First-principles data

According to r2SCAN, a Ga atom (bonded to 4 O; 3.60 Å from the defect) at an O vacancy holding one H (charge -1; as H on metal; the missing O was bonded to 1 In, 1 Ga and 1 Zn; nearest metals Zn at 1.6 Å, Ga at 2.0 Å, In at 2.5 Å, Ga at 3.2 Å and Zn at 3.7 Å) in low-density a-InGaZnO4 (ρ = 4.75 g/cm³) (remark: such values missed their lab check; a learned potential made the glass; metals trap two of the electrons, and in HSE06 such forms are almost never as stable as charge +1) has a nuclear quadrupole coupling constant C_Q of ⁷¹Ga of -12.7 MHz and an EFG asymmetry parameter η of 0.80.
At the LAK on r2SCAN geometries level, a Ga atom (bonded to 5 O at 1.86 to 2.00 Å) in a-In-Ga-O (cation ratio In:Ga = 2:1) (quenched, defect-free, sample ID 2) (remark: such values missed their lab check; a learned potential made the glass) shows a nuclear quadrupole coupling constant C_Q of ⁷¹Ga of 9.0 MHz.
According to r2SCAN with semicore states, a Ga atom (bonded to 5 O at 1.83 to 2.15 Å) in amorphous mixed oxide of indium, gallium and zinc in the atomic proportions 1:1:4 (quenched, defect-free, sample ID 3) (remark: such values missed their lab check; a learned potential made the glass) has a nuclear quadrupole coupling constant C_Q of ⁷¹Ga of 27.6 MHz.
According to HSE06 on r2SCAN geometries, a Ga atom (bonded to 4 O; 3.36 Å from the defect) at an O vacancy (charge 0; the missing O was bonded to 1 In and 2 Ga; nearest metals Ga at 1.4 Å, In at 1.7 Å, Ga at 2.9 Å, Zn at 3.3 Å and Ga at 3.4 Å) in amorphous mixed oxide of indium, gallium and zinc in the atomic proportions 1:2:1 (remark: such values missed their lab check; a learned potential made the glass) has a nuclear quadrupole coupling constant C_Q of ⁷¹Ga of -15.9 MHz.
At the LAK on r2SCAN geometries level, a Ga atom (with a share of the trapped electrons; neighbours O at 1.85, 1.91 and 1.99 Å; nearest metal Ga at 2.42 Å; 1.72 Å from the defect) at an O vacancy (charge 0; the missing O was bonded to 2 Ga and 2 Zn; nearest metals Ga at 1.6 Å, Ga at 1.7 Å, Zn at 2.6 Å, Zn at 2.8 Å and Zn at 3.3 Å) in amorphous Ga-Zn oxide (Ga:Zn = 1:2) (remark: such values missed their lab check; a learned potential made the glass; includes a lasting rearrangement of the glass) shows a nuclear quadrupole coupling constant C_Q of ⁷¹Ga of -30.5 MHz and an EFG asymmetry parameter η of 0.44.
At the LAK on r2SCAN geometries level, a Ga atom (neighbours O at 1.89, 1.91, 2.03 and 2.06 Å; H at 1.52 Å; nearest metal Ga at 2.84 Å; 1.52 Å from the defect) at an O vacancy holding one H (charge -1; as H on metal; the missing O was bonded to 3 Ga; nearest metals Ga at 1.6 Å, Ga at 1.6 Å, Ga at 2.1 Å, Ga at 3.3 Å and Ga at 3.4 Å) in am-Ga2O3 (remark: such values missed their lab check; a learned potential made the glass; metals trap two of the electrons, and in HSE06 such forms are almost never as stable as charge +1) shows a nuclear quadrupole coupling constant C_Q of ⁷¹Ga of -36.9 MHz and an EFG asymmetry parameter η of 0.19.
At the r2SCAN with semicore states level, a Ga atom (bonded to 5 O at 1.88 to 2.09 Å) in amorphous mixed oxide of indium, gallium and zinc in the atomic proportions 3:1:2 (quenched, defect-free, sample ID 1) (remark: such values missed their lab check; a learned potential made the glass) shows a nuclear quadrupole coupling constant C_Q of ⁷¹Ga of -20.0 MHz.
At the r2SCAN level, a Ga atom (bonded to 4 O; 2.34 Å from the defect) at an O vacancy (charge +2; the missing O was bonded to 2 Ga and 1 Zn; nearest metals Zn at 2.1 Å, Ga at 2.3 Å, Ga at 2.8 Å, Zn at 3.1 Å and In at 3.1 Å) in amorphous mixed oxide of indium, gallium and zinc in the atomic proportions 2:1:2 (remark: such values missed their lab check; a learned potential made the glass) shows a nuclear quadrupole coupling constant C_Q of ⁷¹Ga of 20.8 MHz and an EFG asymmetry parameter η of 0.20.
At the HSE06 on r2SCAN geometries level, a Ga atom (bonded to 4 O; to 5 O without the defect; 2.37 Å from the defect) at an O vacancy (charge 0; the missing O was bonded to 3 In and 1 Ga; nearest metals In at 1.5 Å, In at 1.9 Å, Ga at 2.4 Å, In at 2.8 Å and Zn at 3.2 Å) in amorphous In-Ga-Zn oxide (In:Ga:Zn = 2:1:1) (remark: such values missed their lab check; a learned potential made the glass; includes a lasting rearrangement of the glass) shows a nuclear quadrupole coupling constant C_Q of ⁷¹Ga of 19.6 MHz.
According to LAK on r2SCAN geometries, a Ga atom (neighbours O at 1.80, 1.82, 1.86 and 2.00 Å; nearest metal Ga at 3.02 Å; 2.46 Å from the defect) at interstitial H (charge +1; as a hydroxyl; nearest metals Ga at 2.5 Å, Ga at 2.6 Å, In at 2.9 Å, In at 3.3 Å and Zn at 3.5 Å) in amorphous mixed oxide of indium, gallium and zinc in the atomic proportions 1:3:2 (remark: such values missed their lab check; a learned potential made the glass) has a nuclear quadrupole coupling constant C_Q of ⁷¹Ga of 35.7 MHz and an EFG asymmetry parameter η of 0.67.
According to LAK on r2SCAN geometries, a Ga atom (bonded to 4 O at 1.82 to 1.93 Å) in a-Ga-Zn-O (cation ratio Ga:Zn = 1:1) (quenched, defect-free, sample ID 1) (remark: such values missed their lab check; a learned potential made the glass) has a nuclear quadrupole coupling constant C_Q of ⁷¹Ga of -23.1 MHz.
At the HSE06 on r2SCAN geometries level, a Ga atom (bonded to 6 O; 3.80 Å from the defect) at interstitial H (charge +1; as a hydroxyl; nearest metals Zn at 2.2 Å, Zn at 2.5 Å, In at 2.6 Å, In at 2.8 Å and In at 2.8 Å) in amorphous In-Ga-Zn oxide (In:Ga:Zn = 1:1:2) (remark: such values missed their lab check; a learned potential made the glass) shows a nuclear quadrupole coupling constant C_Q of ⁷¹Ga of -12.5 MHz.
According to r2SCAN, a Ga atom (bonded to 4 O; 3.89 Å from the defect) at an O vacancy (charge +2; the missing O was bonded to 1 Ga and 3 Zn; nearest metals Zn at 2.2 Å, Ga at 2.5 Å, Zn at 2.6 Å, Zn at 2.7 Å and Zn at 3.4 Å) in amorphous In-Ga-Zn oxide (In:Ga:Zn = 1:3:6) (remark: such values missed their lab check; a learned potential made the glass) has a nuclear quadrupole coupling constant C_Q of ⁷¹Ga of 16.3 MHz and an EFG asymmetry parameter η of 0.29.
At the r2SCAN level, a Ga atom (with a share of the trapped electrons; neighbours O at 1.92, 1.92 and 1.93 Å; H at 2.15 Å; nearest metal Ga at 2.44 Å; 1.54 Å from the defect) at an O vacancy holding one H (charge -1; as H on metal; the missing O was bonded to 3 Ga; nearest metals Ga at 1.5 Å, Ga at 1.7 Å, Ga at 1.9 Å, Ga at 3.3 Å and Ga at 3.5 Å) in a-Ga-Zn-O (cation ratio Ga:Zn = 5:1) (remark: such values missed their lab check; a learned potential made the glass; metals trap two of the electrons, and in HSE06 such forms are almost never as stable as charge +1) shows a nuclear quadrupole coupling constant C_Q of ⁷¹Ga of -30.4 MHz and an EFG asymmetry parameter η of 0.08.
According to r2SCAN, a Ga atom (bonded to 5 O; 2.75 Å from the defect) at an O vacancy holding two H (charge +2; as one H on metal and a hydroxyl; the missing O was bonded to 1 In and 2 Ga; nearest metals Ga at 1.6 Å, In at 2.1 Å, Ga at 2.7 Å, Ga at 3.0 Å and In at 3.2 Å) in a-In-Ga-O (cation ratio In:Ga = 1:1) (remark: such values missed their lab check; a learned potential made the glass) has a nuclear quadrupole coupling constant C_Q of ⁷¹Ga of 20.7 MHz and an EFG asymmetry parameter η of 0.73.
According to LAK on r2SCAN geometries, a Ga atom (bonded to 4 O; 2.48 Å from the defect) at interstitial H (charge +1; as a hydroxyl; nearest metals Ga at 2.3 Å, Ga at 2.5 Å, Zn at 2.6 Å, In at 2.7 Å and Zn at 3.2 Å) in amorphous mixed oxide of indium, gallium and zinc in the atomic proportions 2:2:1 (remark: such values missed their lab check; a learned potential made the glass) has a nuclear quadrupole coupling constant C_Q of ⁷¹Ga of -20.1 MHz.